{"compound": "the gas-phase ion-pair formation e⁻ + SiH2(NHMe2) → SiH2⁻ + HNMe2⁺ + e⁻", "method": "B2GP-PLYP-D3(BJ)//ωB97X-D3(BJ)", "remark": "not checked against measurements", "thermochemical onset at 0 K [eV]": 8.57}